Q: What does PBEsol give for orthorhombic InMgRu (Pmmm)?
A: The formation energy is -0.01 eV/atom.

Task: estimate the PBEsol result for orthorhombic NSc₄Se₃ (Cmmm).
Answer: formation energy -1.70 eV/atom